Calculated properties

With r2SCAN on r2SCAN+rVV10 geometries, we obtain for a surface Zr atom (bonded to 6 O, and to N of the adsorbate; 1.3 Å below the adsorbate-free surface's top heavy atom) beside intact adsorbed BuNH2 on surface-hydroxylated m-ZrO₂(1̄11) (4.5 OH_br/nm²) (adsorbate coverage of 0.75 per nm²) (remark: a bond of the surface opens) a ground-state Bader charge of Zr of 2.66 e and a Bader charge on core-ionised Zr, counting the hole's positive charge of 2.69 e.